SiH2I on Si-terminated tetragonal MoSi2(112) with 8.1 preadsorbed Cl atoms per nm² (slab cell with a surface area of 1.24 nm²) was studied in RPBE//rev-vdW-DF2 (remark: the same calculation in rev-vdW-DF2 missed its lab check on clean surfaces; the surface itself rearranges; the layer rearranges into a lower form than its reference; the layer has a lower arrangement that the search missed; may include a further rebuilding of the surface), where its ΔE_f (vs. SiH4(g), HI(g), H2(g)) equals 0.84 eV and its change in adsorbate binding energy from the clean surface (positive = weakened, negative = strengthened) equals 1.97 eV.
a substitutional H on an O site in amorphous indium hafnium oxide (In/Hf = 5/1) (site-averaged, Fermi level at the conduction band minimum (n-type limit), ½O2 and ½H2 references) was studied in DFT (r2SCAN) (remark: a learned potential made the glass; not checked against measurements), where its E_form, charge state +1 equals 3.06 eV.
Ga on As's site near the interface of Al2O3 on cation-terminated In0.5Ga0.5As(001) (7.9 Å into the In0.5Ga0.5As from interface 2, the lower cation-terminated (001) face of In0.5Ga0.5As against Al2O3, at a site bonded to 2 Ga + 2 In, Fermi level at the VBM of In0.5Ga0.5As, against α-Ga and grey As) was studied in hybrid DFT (HSE06) (remark: one site in one model; a hybrid's energy for a metal is a doubtful reference; not checked against measurements), where its E_form(q = +1) equals 2.35 eV, its E_form(q = 0) equals 2.30 eV, its E_form(q = -1) equals 2.71 eV and its E_form(q = -2) equals 3.48 eV.
Within HSE06+D3(BJ), a W vacancy near the interface of a-HfO2 on single-layer WSe2 (3.2 Å into the monolayer WSe2 from interface 2, at a site bonded to 6 Se, Fermi level at the VBM of monolayer WSe2, against bcc W) (remark: one site in one model; the carrier is trapped on other atoms nearby; not converged with the cell's size; a hybrid's energy for a metal is a doubtful reference; not checked against measurements) is found to have an E_form(q = -3) of 7.97 eV and an E_form(q = -4) of 9.34 eV.
Within r2SCAN+rVV10//rev-vdW-DF2, CH2OH on Mo(110) with 1.8 preadsorbed CH2CHCHCH2 per nm² (slab cell with a surface area of 1.12 nm²) (remark: the same calculation in rev-vdW-DF2 missed its lab check on clean surfaces; the layer has a lower arrangement that the search missed) is found to have a ΔE_f (vs. CH4(g), H2O(g), H2(g)) of 0.53 eV and a change in adsorbate binding energy from the clean surface (positive = weakened, negative = strengthened) of 0.07 eV.
substitutional Zn on an Si site near the amorphous SiO2/amorphous InGaZnO4 interface (5.7 Å into the amorphous SiO2 from interface 2, at a site bonded to 4 O, Fermi level at the VBM of amorphous InGaZnO4, against hcp Zn and Si) was studied in HISS (remark: one site in one model; a hybrid's energy for a metal is a doubtful reference; not checked against measurements), where its E_form(q = 0) equals 9.30 eV and its E_form(q = -1) equals 12.00 eV.
V_Si near the interface of SiO2 on a strain-relaxed Si0.5Ge0.5(001) substrate (8.9 Å deep on the Si0.5Ge0.5 side of interface 2, 2 Ge + 2 Si nearest neighbours, E_F = E_VBM(Si0.5Ge0.5), referenced to elemental Si) was studied in HISS (remark: one site in one model; not checked against measurements), where its E_form(q = +1) equals 4.16 eV, its E_form(q = 0) equals 4.21 eV, its E_form(q = -2) equals 5.68 eV and its E_form(q = -4) equals 8.61 eV.
fluorine interstitial defect in amorphous In-Ga-Zn oxide of metal composition In:Ga:Zn = 1:4:1 (site where it relaxes to a fluoride ion in the -1 charge state, F coordinated to two Ga (1.94, 2.19 Å) and one In (2.22 Å), Fermi level at the CBM, referenced to ½F2) was studied in HISS (remark: a learned potential made the glass; not checked against measurements; one site in one model; includes a lasting rearrangement of the glass), where its E_form, charge state -1 equals -3.82 eV.
Within HISS, O vacancy close to the GaN(0001)/HfO2 interface (depth 1.9 Å in a-HfO2 from interface 2 with the N face (000-1) of GaN, site with 2 Hf neighbours, E_F = E_V(GaN), referenced to isolated O2 molecules) (remark: one site in one model; not checked against measurements) is found to have an E_form(q = +1) of 2.44 eV, an E_form(q = 0) of 6.28 eV, an E_form(q = -1) of 10.20 eV and an E_form(q = -2) of 14.49 eV.
CH3C(O)2CHC(CH3)O adsorbed on the Rh(100) surface was studied in optB88-vdW//rev-vdW-DF2 (remark: the same calculation in rev-vdW-DF2 missed its lab check), where its ΔE_f (vs. CH4(g), H2O(g), H2(g)) equals 4.36 eV.
Within HISS, interstitial O near the orthorhombic Hf0.5Zr0.5O2(100)/amorphous SiO2 interface (0.8 Å into the amorphous SiO2 from interface 2, bonded to 1 O + 1 Si at charge +2, bonded to 1 Hf + 2 Si at charge -2, Fermi level at the VBM of orthorhombic Hf0.5Zr0.5O2, against O2 molecules) (remark: one site in one model; includes a wider rearrangement of the stack; its rebonding leaves an atom further out short of a bond; not checked against measurements) is found to have an E_form(q = +2) of -3.41 eV.
Within optB88-vdW//rev-vdW-DF2, CH3CNC(CH2)CH2 adsorbed on Al/Cu-terminated θ-CuAl2(101) (remark: the same calculation in rev-vdW-DF2 missed its lab check) is found to have a ΔE_f (vs. CH4(g), NH3(g), H2(g)) of 5.16 eV.
Within DFT (r2SCAN), a substitutional H on an O site in amorphous indium germanium oxide (In/Ge = 5/1) (site-averaged, Fermi level at the conduction band minimum (n-type limit), ½O2 and ½H2 references) (remark: a learned potential made the glass; not checked against measurements; some of its traps are shallow in r2SCAN, and may ionise in a larger cell) is found to have an E_form, charge state -1 of 4.85 eV.
Within DD-PBE0, O_i defect in amorphous In-Ga oxide, cation ratio In:Ga = 1:1 (where the defect of charge 0 is a peroxide species, first O coordinated to Ga at 1.91 Å and In at 2.38 Å, second to In at 2.12 and 2.13 Å, E_F at the bottom of the conduction band, with respect to 1/2 O2) (remark: a learned potential made the glass; not checked against measurements, and a related check on crystals missed; a single hole may be bound too weakly; one site in one model) is found to have an E_form, charge state -1 of 0.33 eV.
Within r2SCAN+rVV10//rev-vdW-DF2, OH adsorbed on Si-terminated NbSi2(10-12) precovered with 13.7 O per nm² (1.53 nm² cell) (remark: the same calculation in rev-vdW-DF2 missed its lab check on clean surfaces; the surface itself rearranges; the layer has a lower arrangement that the search missed; may include a further rebuilding of the surface) is found to have a reaction energy of formation from gaseous H2O and gaseous H2 of -2.86 eV.
CH3CH2CHC adsorbed on the Ir(100) surface was studied in rev-vdW-DF2 (remark: this method missed its lab check), where its reaction energy of formation from gaseous CH4 and gaseous H2 equals 2.24 eV.
Within rev-vdW-DF2, Zr(C2H4)CpCl2 adsorbed on Al-terminated D023-ZrAl3(110) (remark: this method missed its lab check) is found to have a formation energy relative to Zr(s), CH4(g), HCl(g) and H2(g) of 1.80 eV.
Within hybrid DFT (HSE06), O interstitial near the amorphous ZrO2/amorphous SiO2 interface (0.6 Å from interface 1 in a-ZrO2, bonded to 2 O for q = +2 and to 2 Si + 1 Zr for q = -2, E_F at the VBM of a-ZrO2, relative to O2 molecules) (remark: one site in one model; includes a wider rearrangement of the stack; the defect moves or rebonds away from this site; not converged with the cell's size; its depth differs with its charge; not checked against measurements) is found to have an E_form(q = -1) of 3.17 eV.
Within HSE06+D3(BJ), a near-interfacial O_i defect in the a-HfO2/single-layer MoS2 heterostructure (0.2 Å into the monolayer MoS2 from interface 2, bonded to 1 Hf + 1 S at charge 0, bonded to 1 H + 2 Hf at charge -2, Fermi level at the VBM of monolayer MoS2, against O2 molecules) (remark: one site in one model; the defect moves or rebonds away from this site; its depth differs with its charge; not checked against measurements) is found to have an E_form(q = -2) of 3.16 eV.
CoCl on Co/Si-terminated CoSi(100) with 3.4 preadsorbed N(CH3)2 per nm² (slab cell with a surface area of 1.17 nm²) was studied in rev-vdW-DF2 (remark: this method missed its lab check on clean surfaces), where its formation energy E_f with respect to solid cobalt and gaseous HCl and H2 equals -1.19 eV and its change in adsorbate binding energy from the clean surface (positive = weakened, negative = strengthened) equals -0.35 eV.
an O monovacancy close to the am-SiO2/beta-Ga2O3(-201) heterointerface (5.7 Å into the amorphous SiO2 from interface 1, at a site bonded to 2 Si, Fermi level at the VBM of β-Ga2O3, against O2 molecules) was studied in DFT (r2SCAN) (remark: one site in one model; not converged with the cell's size; not checked against measurements), where its E_form(q = +2) equals 3.75 eV.
interstitial O in amorphous In-Ga-Zn oxide (In:Ga:Zn = 1:1:2) (at a site where it rests at charge 0 as a peroxide ion, with O bonded to In at 2.17 Å, Zn at 2.25 Å, In at 2.31 Å, and O bonded to Zn at 1.95 Å, In at 2.12 Å, Fermi level at the conduction band minimum, against ½O2) was studied in hybrid DFT (HSE06) (remark: a learned potential made the glass; not checked against measurements, and a related check on crystals missed; a single hole may be bound too weakly; one site in one model), where its E_form, charge state -1 equals 0.15 eV.
substitutional N on an O site near the amorphous Al2O3/amorphous InGaZn4O7 interface (0.3 Å into the amorphous Al2O3 from interface 1, at a site bonded to 1 Al + 1 Ga + 2 Zn, Fermi level at the VBM of amorphous InGaZn4O7, against N2 molecules and O2 molecules) was studied in hybrid DFT (HSE06) (remark: one site in one model; includes a wider rearrangement of the stack; not checked against measurements), where its E_form(q = 0) equals 4.80 eV.
Within rev-vdW-DF2, adsorbed MoP(PF3) on β-phase Mo2N(001) with a mixed Mo–N termination (remark: this method missed its lab check) is found to have a formation energy relative to Mo(s), HF(g), PH3(g) and H2(g) of -3.78 eV.
Within hybrid DFT (HSE06), an interstitial O2 molecule in amorphous Ga-Zn oxide (Ga:Zn = 1:1) (mean over sites beside voids, Fermi level at the conduction band minimum, against O2 gas) (remark: a learned potential made the glass; not checked against measurements, and a related check on crystals missed; without dispersion) is found to have an E_form, charge state 0 of 0.98 eV, an E_form, charge state -1 of 0.00 eV and an E_form, charge state -2 of -0.92 eV.
an Al vacancy near the interface of SiO2 on the polar faces of Al0.25Ga0.75N (5.9 Å into the Al0.25Ga0.75N from interface 1, the metal face, (0001), of Al0.25Ga0.75N against SiO2, at a site bonded to 4 N, Fermi level at the VBM of Al0.25Ga0.75N, against fcc Al) was studied in DFT (r2SCAN) (remark: one site in one model; not checked against measurements), where its E_form(q = -1) equals 9.71 eV.
Within DFT (r2SCAN), an O monovacancy close to the am-Al2O3/beta-Ga2O3(-201) heterointerface (3.3 Å into the β-Ga2O3 from interface 1, at a site bonded to 3 Ga, Fermi level at the VBM of β-Ga2O3, against O2 molecules) (remark: one site in one model; not checked against measurements) is found to have an E_form(q = +2) of 0.66 eV, an E_form(q = +1) of 2.93 eV and an E_form(q = 0) of 4.92 eV.
Within hybrid DFT (HSE06), a near-interface V_Si under pseudomorphic Ge on the (001) face of Si (4.8 Å into the Si from interface 1, at a site bonded to 4 Si, Fermi level at the VBM of Ge, against Si) (remark: one site in one model; not checked against measurements) is found to have an E_form(q = 0) of 4.12 eV, an E_form(q = -1) of 3.91 eV and an E_form(q = -2) of 3.81 eV.
Within DFT (r2SCAN), a neutral vacant silicon site (VSi) in RuSi (ruthenium monosilicide) (Pm-3m, No. 221) (remark: not checked against measurements) is found to have a formation energy referenced to bulk Si of 0.27 eV.
Hf on Si's site near the interface of Hf0.5Zr0.5O2/SiO2 on Si(001) (2.5 Å into the amorphous SiO2 from interface 2, the first interface of SiO2 with Hf0.5Zr0.5O2, at a site bonded to 4 O, Fermi level at the VBM of Si, against hcp Hf and Si) was studied in HISS (remark: one site in one model; not converged with the cell's size; a hybrid's energy for a metal is a doubtful reference; not checked against measurements), where its E_form(q = 0) equals -0.77 eV.
Within r2SCAN+rVV10//rev-vdW-DF2, Cu(cod) adsorbed on Al/Cu-terminated η2-CuAl(001) (axes b < c < a) (cod: 1,5-cyclooctadiene) (remark: the same calculation in rev-vdW-DF2 missed its lab check) is found to have a formation energy E_f with respect to solid copper and gaseous CH4 and H2 of 8.08 eV.
Within DFT (r2SCAN), substitutional N at the O site near the interface between SiO2 and the polar faces of 4H-SiC (0.9 Å into the amorphous SiO2 from interface 1, the Si face, (0001), of 4H-SiC against SiO2, at a site bonded to 2 Si, Fermi level at the VBM of 4H-SiC, against N2 molecules and O2 molecules) (remark: one site in one model; its rebonding leaves an atom further out short of a bond; not checked against measurements) is found to have an E_form(q = +1) of 5.80 eV.